Simulation summary

According to r2SCAN with HSE06 band edges, a nitrogen-on-sulfur substitution (N_S) in K3VO3S in P21/m, #11 has a (+/0) donor level above the valence band of 0.74 eV, a (+/0) donor level below the conduction band of 3.59 eV, a (0/−) acceptor level above the valence band of 2.21 eV and a (0/−) acceptor level below the conduction band of 2.12 eV.